DFT results

Task: estimate the SCAN+rVV10 result for Cd substituting for In (site 6 of 7) in In7P4As2Sb (Imm2) (1 out of 14) (remark: doubtful: it includes the strain energy of another functional's geometry).
Answer: substitution energy 0.87 eV

Task: estimate the r2SCAN+rVV10+SOC result for Cd substituting for Cu in AgCuInGaSe4 (I-4) (1 out of 4) (remark: doubtful: it includes the strain energy of another functional's geometry).
Answer: substitution energy 0.31 eV

Q: What does PET-OMat-S (machine-learned potential) give for Ni substituting for Si in Sc3SiC (Pm-3m) (1 out of 7)?
A: The substitution energy is 1.84 eV.

Task: estimate the GGA-PBEsol result for Pb substituting for In (site 2 of 2) in Zn3In2Se6 (R3) (1 out of 6) (remark: doubtful).
Answer: substitution energy 1.20 eV

Task: estimate the r2SCAN+D3(BJ) result for B substituting for S in LaCu2Bi2S2O4 (C2/m) (1 out of 8).
Answer: substitution energy 2.62 eV

Q: What does TM give for Pb substituting for In in Ag3In (C2/m) (1 out of 8) (remark: doubtful: it includes the strain energy of another functional's geometry)?
A: The substitution energy is 0.78 eV.

Task: estimate the HSE06+D3(BJ) result for Br substituting for Se (next to 3 W) in TaWS2Se2 (R3m) (1 out of 8).
Answer: substitution energy 0.70 eV

Task: estimate the HSE06+D3(BJ) result for Zn substituting for Au in AuF2 (Cmce) (1 in 8) (remark: doubtful: it includes the strain energy of another functional's geometry).
Answer: substitution energy -5.04 eV

Task: estimate the r2SCAN+SOC result for Pt substituting for Pd (site 2 of 3) in Pd3Cu3In2 (Pmmm) (1 out of 12) (remark: doubtful: it includes the strain energy of another functional's geometry).
Answer: substitution energy -0.06 eV

Task: estimate the r²SCAN result for Pd substituting for Pt in L12 Pt3Ag (Pm-3m) (1 in 24).
Answer: substitution energy -0.09 eV

Task: estimate the GGA-PBEsol result for N substituting for C in Mo2PtC (P-3m1) (1 out of 9).
Answer: substitution energy -0.52 eV

Q: What does r2SCAN+SOC give for Si substituting for Bi in Ag2SnBiTe4 (P2/m) (1 out of 4) (remark: doubtful: it includes the strain energy of another functional's geometry)?
A: The substitution energy is 0.96 eV.

Q: What does r²SCAN give for Bi substituting for Te in AgCu2SbTe4 (I-42m) (1 out of 20)?
A: The substitution energy is 0.89 eV.

Task: estimate the HSE result for In substituting for Ag in AgAlTe2 (I-42d) (1 in 8).
Answer: substitution energy 1.44 eV

Task: estimate the vdW-DF2 result for Fe substituting for Rh in NbRhCu4 (F-43m) (1 out of 4) (remark: doubtful: it includes the strain energy of another functional's geometry).
Answer: substitution energy 1.31 eV

Task: estimate the r2SCAN+SOC result for Ag substituting for Cu in BaCuBi (P-6m2) (1 out of 8).
Answer: substitution energy -0.26 eV

Task: estimate the GGA-PBEsol result for Se substituting for S in Zr3N2S (P63/mmc) (1 out of 6).
Answer: substitution energy 0.98 eV

Q: What does OFR2 give for Hf substituting for Ti (site 2 of 2) in Ti3NiS6 (P-31c) (1 in 12)?
A: The substitution energy is -0.34 eV.

Task: estimate the r2SCAN+SOC result for Bi substituting for Ti in ZrTiSe4 (P2/m) (1 out of 4) (remark: doubtful: it includes the strain energy of another functional's geometry).
Answer: substitution energy 3.72 eV

Task: estimate the r²SCAN result for Rh substituting for Ta in TaB2 (P-3m1) (1 out of 18).
Answer: substitution energy 1.53 eV

Q: What does HSE give for Pb substituting for Sn in La3Sn4Bi (I4/mcm) (1 out of 16)?
A: The substitution energy is 0.20 eV.

Task: estimate the r²SCAN result for Si substituting for In in MgLaZnIn2 (I-4m2) (1 out of 10).
Answer: substitution energy -0.02 eV

Q: What does HSE give for Ru substituting for Ca in K2NiF4-type Ca2SiO4 (1 out of 10) (remark: doubtful: it includes the strain energy of another functional's geometry)?
A: The substitution energy is 7.16 eV.

Q: What does r²SCAN give for Br substituting for I (next to 2 In, 3 Rb and 1 Tl) in Rb2TlInI4 (P2/m) (1 out of 16)?
A: The substitution energy is -0.37 eV.